crystal & method & remark & result \\
\hline
YScO$_3$(100)/RuO$_2$(100) junction & r2SCAN+rVV10 & an idealized interface; this method failed its lab check & frozen-ion A/C of the interface 0.8 m²/F; additional equivalent oxide thickness (EOT) with clamped ions 0.3 Å \\
Ni$_3$Se$_2$(01$\bar{1}$2) on AgInSe$_2$(110) & r2SCAN+rVV10 with HSE06 band edges & this method failed a lab check: a barrier's change between two metals on one substrate & Schottky barrier height for electrons -0.16 eV; Schottky barrier height for holes 1.05 eV \\
CdGeAs$_2$(101)/ZrSiO$_4$(100) junction & r2SCAN+rVV10 & - & interfacial work of separation 0.56 J/m²; shortest distance across the interface 2.35 Å; interface dipole potential 0.17 eV \\
interface of CaHfO$_3$ with LaGa$_x$Sc$_{1-x}$O$_3$ (x = 0.25), (001) orientation, at the in-plane lattice constant of CaHfO$_3$ & a dielectric-dependent hybrid + SOC & this method failed a lab check: barrier for electrons & band offset CBM(LaGa$_{0.25}$Sc$_{0.75}$O$_3$) − CBM(CaHfO$_3$) 0.137 eV \\
Rh(111)/Si$_2$CN$_4$(100) junction & r2SCAN+rVV10 & this method failed a lab check: work of separation & interfacial work of separation 1.95 J/m² \\
3C-SiC channel with a GaYO$_3$ dielectric & r2SCAN with hybrid band edges & a learned potential made the glass; this method failed its lab check & conduction band discontinuity (GaYO$_3$ relative to 3C-SiC) 1.646 eV; valence band discontinuity (hole barrier) 1.557 eV \\
Rh(111)–BaWO$_4$(101) interface & r2SCAN+rVV10 & - & interlayer distance at the interface 2.26 Å \\
Cmcm TiSi2(010) on P4/nmm Ba2OTe(001) & r2SCAN+rVV10 with HSE06 band edges & this method failed a lab check: a barrier's change between two metals on one substrate & Schottky barrier height for electrons 0.51 eV; Schottky barrier height for holes 1.90 eV \\
hexagonal Si$_3$N$_4$(10$\bar{1}$0)/SnTe(111) junction & r2SCAN+rVV10 & - & interfacial work of separation 1.30 J/m²; shortest distance across the interface 2.12 Å; interface dipole potential 1.28 eV \\
Al(100) on La$_2$Sn$_2$O$_7$(100) & r2SCAN+rVV10 with HSE06 band edges & this method failed a lab check: a barrier's change between two metals on one substrate & Schottky barrier height for electrons 0.77 eV; Schottky barrier height for holes 3.67 eV \\
ScS(100)/orthorhombic BaTiO$_3$(100) junction & r2SCAN+rVV10 & this method failed a lab check: work of separation & interfacial work of separation 1.54 J/m² \\
TaSi$_2$/Si(001), with O segregation & r2SCAN & - & specific interfacial energy 0.98 J/m² \\